Computed values

## HfZrMo3Cr [#160]
GGA-PBEsol results
electronic density of states near the Fermi level (within about 0.4 eV): 0.666 states/eV per atom
maximum phonon frequency at Γ (simulation cell): 344.5 cm-1
formation energy referenced to the R-3m phases of Hf2Mo3Cr and Zr2Mo3Cr: -0.483 meV per atom

## Cu3Ag3O2 [P1]
GGA-PBEsol results
electronic density of states near the Fermi level (within about 0.4 eV): 0.295 states/eV per atom
polycrystalline shear modulus in the Voigt-Reuss-Hill approximation: 33.14 GPa
Young's modulus (Voigt–Reuss–Hill average): 91.77 GPa
maximum phonon frequency at Γ (simulation cell): 473.0 cm-1
formation energy referenced to the P-31m phases of Ag3O and Cu3O: 19.68 meV per atom
Poisson's ratio (Hill): 0.385

## Mg4La5Y3 [#139]
r²SCAN results
electronic density of states near the Fermi level (within about 0.4 eV): 1.158 states/eV per atom
maximum phonon frequency at Γ (simulation cell): 212.9 cm-1
formation energy referenced to the P4/mmm phases of MgLa2 and MgY2: -2.503 meV per atom

## Ni3Ga [#221]
r²SCAN results
electronic density of states near the Fermi level (within about 0.4 eV): 0.657 states/eV per atom
electron spin polarization in an energy window around EF: -51.56 %
maximum phonon frequency at Γ (simulation cell): 295.2 cm-1
maximum atom-resolved spin moment: 0.361 μ_B